[r2SCAN] CdLi2Ge in No. 225: number of 4d electrons per cadmium atom in filled states = 10, barycentre of the filled part of the Cd 4d band referenced to the Fermi energy = -9.28 eV, number of 4s electrons per germanium atom in filled states = 1.7, barycentre of the filled part of the Ge 4s band referenced to the Fermi energy = -8.11 eV, number of 4p electrons per germanium atom in filled states = 3.9, barycentre of the filled part of the Ge 4p band referenced to the Fermi energy = -2.17 eV